cubic SrGa2O4 (strontium gallium oxide) [Fd-3m] was studied in HSE06, where its density equals 5.518 g/cm³, its mean distance to the nearest neighbour equals 2.074 Å, its lattice constant a equals 8.882 Å and its mean distance from Ga to its 6 nearest neighbours equals 2.043 Å.

Sb substituting for Ge (site 1 of 5) in SnSi6C2Ge5 [P1] (1 in 10) was studied in r²SCAN, where its substitution energy equals 1.06 eV.